According to DFT-r2SCAN, BaCaF4 (space group I41/amd) has an elastic stiffness C11 of 124 GPa, an elastic stiffness C12 of 55.4 GPa, an elastic stiffness C13 of 45.4 GPa, an elastic stiffness C33 of 111 GPa, an elastic stiffness C44 of 26.6 GPa and an elastic stiffness C66 of 21.3 GPa.
At the DFT-r2SCAN level, hafnium zinc germanide (HfZnGe) (space group No. 139) shows a minimum hafnium–germanium bond distance d_min of 2.67 Å and a Zn–Zn nearest-neighbor distance of 2.73 Å.
At the DFT-HSE06 level, Ba₂AmTeO₆ (space group No. 148) shows a calculated minimum direct energy gap of 1.87 eV.
At the DFT-r2SCAN level, the Sr-Rh-Ir-Ga compound SrRhIrGa₂ (space group No. 119) shows an EFG tensor eigenvalue V_zz for Ga of -3.26 ×10²¹ V/m², a η of the EFG at Ga of 0.87, a Ga quadrupolar coupling constant C_Q (absolute value) of 13.5 MHz and a highest nuclear quadrupole resonance frequency of gallium of 7.56 MHz.
At the DFT-r2SCAN level, Cu2ZnMnS4 (space group I-42m) shows an EFG tensor eigenvalue V_zz for Cu of 0.07 ×10²¹ V/m², a η of the EFG at Cu of 0.00, a Cu quadrupolar coupling constant C_Q (absolute value) of 0.377 MHz, a highest nuclear quadrupole resonance frequency of copper of 0.189 MHz, an EFG tensor eigenvalue V_zz for Zn of 0.05 ×10²¹ V/m² and a η of the EFG at Zn of 0.00.
At the DFT-r2SCAN level, vanadium rhodium silicide (V₅RhSi₂) (space group No. 115) shows a ΔH_f of -0.61 eV per atom.
According to r²SCAN+U, copper chromium oxide (Cu₅Cr₂O₁₀) (space group No. 2) has an average Bader volume of Cu of 10.7 Å³, an average Bader volume of Cr of 7.5 Å³ and an average Bader volume of O of 13.3 Å³.
At the DFT-r2SCAN level, francium copper oxide (FrCuO₂) (space group No. 63) shows an average QTAIM charge of Fr of 0.88 e, an average QTAIM charge of Cu of 1.21 e and an average QTAIM charge of O of -1.04 e.
According to r²SCAN+rVV10, C₅H₅NCl₂ (space group No. 11) has an effective mass of electrons of 5.50 m0.
According to DFT-r2SCAN, the Sr-Pd-In compound Sr₂Pd₃In₂ (space group No. 12) has a minimum palladium–indium bond distance d_min of 2.72 Å, a Pd–Pd nearest-neighbor distance of 2.89 Å and a minimum strontium–palladium bond distance d_min of 3.16 Å.
According to DFT-r2SCAN, Nb4AlGeC2 (space group P-6m2) has a λ_dip (reflectance) of 560 nm and a reflectance at the dip of 44 %.
At the r²SCAN+rVV10 level, potassium samarium hafnium sulfide (K₃Sm₃HfS₈) (space group No. 166) shows an effective mass of electrons of 0.61 m0.